compound	symmetry	system	theory	remark	result
ordered ZnSe0.25S0.75	P-43m, No. 215	Ir-for-Zn substitution, ordered phase of the alloy	r²SCAN with HSE06 band edges	such peaks were too low in GaN	emission peak if radiative (electron capture at charge +1) 1.71 eV
ordered In0.25Al0.75As	P-43m, No. 215	Ti-for-Al substitution, ordered phase of the alloy	r²SCAN with HSE06 band edges	such peaks were too low in GaN; this method missed its lab check on levels	emission peak if radiative (electron capture at charge +1) 1.15 eV
Si2CN4	Aea2	La on C's site	r²SCAN with HSE06 band edges + a polaron self-interaction correction	such peaks were too low in GaN; this method missed its lab check on levels	emission peak if radiative (electron capture at charge 0) 2.06 eV